Calculated properties

With r²SCAN, we obtain for Zn-substituted polar orthorhombic ZrO2 with Zn on 3.12% of cation sites and 1.56% of the O sites vacant to compensate it ((001) film at +2% biaxial strain, one quasi-random Zr31ZnO63 cell) (remark: not checked against measurements) a mean static permittivity (at fixed strain) of 28.5, a static permittivity normal to the film (at fixed strain) of 30.7, a mean optical permittivity of 4.96, a static permittivity along the long axis a (at fixed strain) of 22.2, a static permittivity along b (at fixed strain) of 32.5 and a static permittivity along the polar axis c (at fixed strain) of 30.7.